Simulation summary

- Ni2Se3V [P2_1/m]: HSE06 calculated E_gap 0.0 eV
- Tl2U2ZrSe6 [C2/m]: HSE06 calculated E_gap 0.4 eV
- NaPbCuS2 [P2/c]: HSE06 calculated E_gap 1.8 eV
- Ag2HfS6Sc2 [P-31m]: HSE06 calculated E_gap 1.9 eV
- Ra3S5Ti [I4/mcm]: r2SCAN+rVV10 calculated E_gap 1.9 eV
- AgCl6K2Rh [P-3m1]: HSE06 calculated E_gap 2.8 eV
- Ag3As [Pm-3m]: HSE06 calculated E_gap 0.0 eV
- F9Ni2Rb3Sr [P-3m1]: HSE06 calculated E_gap 6.5 eV
- RbSnCl2F [P21/m]: HSE06 calculated E_gap 4.0 eV
- dipotassium tetrafluoroberyllate [Pnma]: HSE06 calculated E_gap 9.4 eV
- CoNi3P4Y2 [P-4m2]: r²SCAN calculated E_gap 0.0 eV
- Y2Pd9In [P4/mmm]: r²SCAN calculated E_gap 0.0 eV